* Sc6Ag5Sn in Immm: r²SCAN shear modulus 31.9 GPa, Young modulus 85.3 GPa, Poisson coefficient 0.34, theoretical density 6.30 g/cm^3, inverse volume compressibility 86.3 GPa, universal elastic anisotropy index 1.9